Simulation summary

crystal, system, theory, remark, result
isolated system of one neutral scandium atom and one neutral tin atom, "lowest electronic state found, relative to the separate atoms", scalar-relativistic CCSD(T), not checked against measurements, interaction energy (0.7 Å apart) 598.8 eV; interaction energy (0.8 Å apart) 368.8 eV; interaction energy (0.9 Å apart) 239.2 eV; interaction energy (1 Å apart) 160.7 eV; interaction energy (1.1 Å apart) 109.7 eV; interaction energy (1.2 Å apart) 75.00 eV
isolated system of one neutral nitrogen atom and one neutral iodine atom, "lowest electronic state found, relative to the separate atoms", scalar-relativistic LDA, not checked against measurements, interaction energy (1.1 Å apart) 39.90 eV; interaction energy (1.2 Å apart) 22.66 eV; interaction energy (1.3 Å apart) 11.82 eV; interaction energy (1.4 Å apart) 5.149 eV; interaction energy (1.5 Å apart) 1.146 eV; interaction energy (1.6 Å apart) -1.177 eV
isolated system of one neutral tellurium atom and one neutral rhenium atom, "lowest electronic state found, relative to the separate atoms", scalar-relativistic LDA, "not checked against measurements; lacks spin-orbit coupling, which matters here", interaction energy (1.8 Å apart) 5.181 eV; interaction energy (2 Å apart) -1.022 eV; interaction energy (2.2 Å apart) -3.314 eV; interaction energy (2.4 Å apart) -3.831 eV
an isolated pair of neutral In and Ir atoms, "lowest electronic state found, relative to the separate atoms", scalar-relativistic CCSD(T), "not checked against measurements; lacks spin-orbit coupling, which matters here", interaction energy (1.8 Å apart) 6.735 eV; interaction energy (2 Å apart) 0.626 eV; interaction energy (2.2 Å apart) -1.692 eV; interaction energy (2.4 Å apart) -2.467 eV
isolated system of one neutral argon atom and one neutral selenium atom, "lowest electronic state found, relative to the separate atoms", scalar-relativistic MP2, not checked against measurements, interaction energy (0.4 Å apart) 2214.8 eV; interaction energy (0.45 Å apart) 1631.7 eV; interaction energy (0.5 Å apart) 1186.8 eV; interaction energy (0.6 Å apart) 656.5 eV; interaction energy (0.7 Å apart) 398.8 eV; interaction energy (0.8 Å apart) 258.9 eV
an isolated pair of neutral B and Co atoms, "lowest electronic state found, relative to the separate atoms", scalar-relativistic MP2, not checked against measurements, interaction energy (0.35 Å apart) 769.1 eV; interaction energy (0.4 Å apart) 548.6 eV; interaction energy (0.45 Å apart) 400.9 eV; interaction energy (0.5 Å apart) 294.7 eV; interaction energy (0.6 Å apart) 158.4 eV; interaction energy (0.7 Å apart) 84.94 eV
isolated system of one neutral indium atom and one neutral osmium atom, "lowest electronic state found, relative to the separate atoms", scalar-relativistic Hartree-Fock, not checked against measurements, interaction energy (0.9 Å apart) 456.2 eV; interaction energy (1 Å apart) 288.3 eV
isolated system of one neutral iron atom and one neutral technetium atom, "lowest electronic state found, relative to the separate atoms", scalar-relativistic PBE0, not checked against measurements, interaction energy (0.6 Å apart) 987.0 eV; interaction energy (0.7 Å apart) 529.7 eV; interaction energy (0.8 Å apart) 293.6 eV; interaction energy (0.9 Å apart) 168.5 eV; interaction energy (1 Å apart) 98.42 eV; interaction energy (1.1 Å apart) 57.30 eV
isolated system of one neutral magnesium atom and one neutral chromium atom, "lowest electronic state found, relative to the separate atoms", scalar-relativistic LDA, not checked against measurements, interaction energy (0.45 Å apart) 825.1 eV; interaction energy (0.5 Å apart) 602.4 eV; interaction energy (0.6 Å apart) 347.7 eV; interaction energy (0.7 Å apart) 219.4 eV; interaction energy (0.8 Å apart) 145.0 eV; interaction energy (0.9 Å apart) 95.33 eV
an isolated pair of neutral Ca and Pd atoms, "lowest electronic state found, relative to the separate atoms", scalar-relativistic MP2, not checked against measurements, interaction energy (1.3 Å apart) 27.25 eV; interaction energy (1.4 Å apart) 16.03 eV; interaction energy (1.5 Å apart) 8.895 eV; interaction energy (1.6 Å apart) 4.468 eV; interaction energy (1.8 Å apart) 0.156 eV; interaction energy (2 Å apart) -1.401 eV
isolated system of one neutral nickel atom and one neutral ruthenium atom, "lowest electronic state found, relative to the separate atoms", scalar-relativistic LDA, not checked against measurements, interaction energy (0.7 Å apart) 545.7 eV; interaction energy (0.8 Å apart) 308.2 eV; interaction energy (0.9 Å apart) 180.6 eV; interaction energy (1 Å apart) 107.2 eV; interaction energy (1.1 Å apart) 63.16 eV; interaction energy (1.2 Å apart) 36.24 eV
isolated system of one neutral oxygen atom and one neutral gold atom, "lowest electronic state found, relative to the separate atoms", scalar-relativistic Hartree-Fock, not checked against measurements, interaction energy (0.2 Å apart) 9864.5 eV; interaction energy (0.25 Å apart) 6106.9 eV; interaction energy (0.3 Å apart) 3952.6 eV; interaction energy (0.35 Å apart) 2645.3 eV; interaction energy (0.4 Å apart) 1840.2 eV; interaction energy (0.45 Å apart) 1320.3 eV
an isolated pair of neutral Sr and Bi atoms, "lowest electronic state found, relative to the separate atoms", scalar-relativistic CCSD(T), "not checked against measurements; lacks spin-orbit coupling, which matters here", interaction energy (1.1 Å apart) 198.6 eV; interaction energy (1.2 Å apart) 135.7 eV; interaction energy (1.3 Å apart) 94.06 eV; interaction energy (1.4 Å apart) 65.69 eV; interaction energy (1.5 Å apart) 46.08 eV; interaction energy (1.6 Å apart) 32.42 eV
Ti + Ti system (two neutral atoms in free space), "lowest electronic state found, relative to the separate atoms", scalar-relativistic Hartree-Fock, not checked against measurements, interaction energy (0.2 Å apart) 9235.8 eV; interaction energy (0.25 Å apart) 5779.1 eV; interaction energy (0.3 Å apart) 3775.6 eV; interaction energy (0.35 Å apart) 2538.8 eV; interaction energy (0.4 Å apart) 1765.4 eV; interaction energy (0.45 Å apart) 1272.9 eV
isolated system of one neutral selenium atom and one neutral iridium atom, "lowest electronic state found, relative to the separate atoms", scalar-relativistic ωB97M-V, "not checked against measurements; lacks spin-orbit coupling, which matters here", interaction energy (1.1 Å apart) 128.2 eV; interaction energy (1.2 Å apart) 78.71 eV; interaction energy (1.3 Å apart) 47.58 eV; interaction energy (1.4 Å apart) 27.92 eV; interaction energy (1.5 Å apart) 15.43 eV; interaction energy (1.6 Å apart) 7.547 eV
isolated system of one neutral krypton atom and one neutral molybdenum atom, "lowest electronic state found, relative to the separate atoms", scalar-relativistic PBE0, not checked against measurements, interaction energy (1.3 Å apart) 58.06 eV; interaction energy (1.4 Å apart) 39.21 eV; interaction energy (1.5 Å apart) 26.63 eV; interaction energy (1.6 Å apart) 18.17 eV; interaction energy (1.8 Å apart) 8.626 eV; interaction energy (2 Å apart) 4.373 eV
isolated system of one neutral beryllium atom and one neutral krypton atom, "lowest electronic state found, relative to the separate atoms", scalar-relativistic LDA, not checked against measurements, interaction energy (1.4 Å apart) 8.232 eV; interaction energy (1.5 Å apart) 5.691 eV; interaction energy (1.6 Å apart) 4.019 eV; interaction energy (1.8 Å apart) 2.149 eV; interaction energy (2 Å apart) 1.225 eV; interaction energy (2.2 Å apart) 0.703 eV
isolated system of one neutral boron atom and one neutral magnesium atom, "lowest electronic state found, relative to the separate atoms", scalar-relativistic ωB97M-V, not checked against measurements, interaction energy (1.3 Å apart) 8.904 eV; interaction energy (1.4 Å apart) 6.188 eV; interaction energy (1.5 Å apart) 4.186 eV; interaction energy (1.6 Å apart) 2.765 eV; interaction energy (1.8 Å apart) 1.182 eV; interaction energy (2 Å apart) 0.171 eV
isolated system of one neutral helium atom and one neutral titanium atom, "lowest electronic state found, relative to the separate atoms", scalar-relativistic Hartree-Fock, not checked against measurements, interaction energy (1.2 Å apart) 7.074 eV; interaction energy (1.3 Å apart) 4.863 eV; interaction energy (1.4 Å apart) 3.396 eV; interaction energy (1.5 Å apart) 2.449 eV; interaction energy (1.6 Å apart) 1.862 eV; interaction energy (1.8 Å apart) 1.236 eV
isolated system of one neutral tin atom and one neutral iridium atom, "lowest electronic state found, relative to the separate atoms", scalar-relativistic ωB97M-V, "not checked against measurements; lacks spin-orbit coupling, which matters here", interaction energy (1.1 Å apart) 194.4 eV; interaction energy (1.2 Å apart) 125.5 eV; interaction energy (1.3 Å apart) 81.08 eV; interaction energy (1.4 Å apart) 51.61 eV; interaction energy (1.5 Å apart) 32.19 eV; interaction energy (1.6 Å apart) 19.43 eV
isolated system of one neutral germanium atom and one neutral barium atom, "lowest electronic state found, relative to the separate atoms", scalar-relativistic MP2, not checked against measurements, interaction energy (1.5 Å apart) 29.06 eV; interaction energy (1.6 Å apart) 19.45 eV; interaction energy (1.8 Å apart) 8.304 eV; interaction energy (2 Å apart) 3.075 eV; interaction energy (2.2 Å apart) 0.718 eV; interaction energy (2.4 Å apart) -0.196 eV
isolated system of one neutral potassium atom and one neutral xenon atom, "lowest electronic state found, relative to the separate atoms", scalar-relativistic ωB97M-V, not checked against measurements, interaction energy (0.6 Å apart) 1035.6 eV; interaction energy (0.7 Å apart) 628.1 eV; interaction energy (0.8 Å apart) 409.4 eV; interaction energy (0.9 Å apart) 279.1 eV; interaction energy (1 Å apart) 195.9 eV; interaction energy (1.1 Å apart) 138.9 eV
isolated system of one neutral boron atom and one neutral tungsten atom, "lowest electronic state found, relative to the separate atoms", scalar-relativistic LDA, "not checked against measurements; lacks spin-orbit coupling, which matters here", interaction energy (1.3 Å apart) 4.743 eV; interaction energy (1.4 Å apart) 0.752 eV; interaction energy (1.5 Å apart) -1.634 eV; interaction energy (1.6 Å apart) -2.830 eV; interaction energy (1.8 Å apart) -3.987 eV
an isolated pair of neutral Kr and Sr atoms, "lowest electronic state found, relative to the separate atoms", scalar-relativistic ωB97M-V, not checked against measurements, interaction energy (0.7 Å apart) 688.5 eV; interaction energy (0.8 Å apart) 434.6 eV; interaction energy (0.9 Å apart) 289.1 eV; interaction energy (1 Å apart) 197.9 eV; interaction energy (1.1 Å apart) 137.8 eV; interaction energy (1.2 Å apart) 97.51 eV